PW91 predicts that the (10-10) surface of hcp Al [P63/mmc] (12.3 Å film) (remark: doubtful: it includes the strain energy of another functional's geometry) has a surface energy σ of 0.75 J/m^2. When Al (Fm-3m) is measured, the mean surface energy is 1.08 J/m² (at the melting point).
DFT-LDA gives a (110) slab of AuLuSn (around 7 angstroms thick, outermost gold swapped out for zinc) a CBM depth below vacuum of 4.23 eV.
r²SCAN gives V_Si⁰ (site 4 of 5) in orthorhombic GeSi₇W₄ [Amm2] (36-atom supercell, elemental reference states) an E_form of 2.54 eV.
LAK gives Sn3SiO8 [C2] an electron effective mass m* of 0.45 m_e.
HSE06@PBE gives a (110)-oriented surface of cubic CsF₆GeRb [F-43m] (9.5 Å slab) a calculated smallest valence-to-conduction band gap at the same k-point of 8.107 eV.
revPBE predicts that Te_Br in cubic rubidium hexabromostannate(IV) (dopant: Te, 4.17%) has a total spin magnetic moment of the cell of 1 μB and a largest local spin magnetic moment μ_spin of 0.827 μB.
GGA-PBEsol predicts that a (010)-oriented surface of orthorhombic CoFe₃ [Cmmm] (8.1 Å slab) (remark: doubtful: it includes the strain energy of another functional's geometry) has a surface energy σ of 2.70 J/m^2.
PBE+D3(BJ) predicts that monoclinic MoSe₆Te₂W₃ [Pm] has an electron effective mass m* of 0.58 m_e.
rev-vdW-DF2 gives a sheet of HfSeTe [P3m1] (3 layers) a cleavage energy E_cl of 0.37 J/m^2.
GGA-PBE predicts that Ca2Cd2SbAsI2 [Fmm2] has a bulk modulus B of 16 GPa.
BLYP predicts that a (100)-oriented surface of tetragonal LaRu₂Si₂ [I4/mmm] (4.2 Å slab) has a near-Fermi-level density of states (DOS, window half-width ≈ 0.2 eV) of 0.781 states/eV per atom.
GGA-PBEsol gives Bi_W in monoclinic TaTiW₂ [P2/m] (dopant: Bi, 25%) a lattice parameter a of 2.842 Å, a unit-cell edge length b of 4.469 Å, a unit-cell edge length c of 5.486 Å, an average bond length at the dopant site (14 nearest neighbors) of 3.011 Å and a relative change in volume per atom of 6.011 %.